Computed values

HfSiO4 [I4_1/amd], complex formed by a phosphorus substitutional on silicon and a lanthanum substitutional on hafnium (PSi–LaHf), charge +1, spin 1/2, about C2v symmetry, nucleus: O with 1 Si at 1.61 Å and 2 Hf at 2.09 to 2.34 Å, 4.18 Å from the atom with the most spin, mean of 2 alike; HSE06 hybrid DFT; net p spin on the atom (in its PAW sphere): 0.069 electrons